[PBEsol] Li5Mg(11-20) surface in P-6m2, No. 187, 7.7 Å film: mean distance to the nearest neighbour = 2.983 Å, distance between the film's outermost nuclei = 6.662 Å, shortest distance between two atoms = 2.959 Å